Calculated properties

compound  system  method  remark  ΔE_seg, most stable site, referenced to the like site in bulk RuAl (negative for binding) [eV]
Si_Al at the Σ5(310)[001] STGB in RuAl (CsCl structure)  GB solute coverage = 1.18 atoms nm⁻²  r2SCAN meta-GGA  not checked against measurements  -0.28